r²SCAN gives the (0 0 1) facet of pyrite-type GeN₂ (11.7 Å film) an IP of 5.17 eV.

GGA-PBEsol gives the (1 0 0) facet of theta-aluminum(III) oxide (22.9 Å film) an IP of 6.81 eV.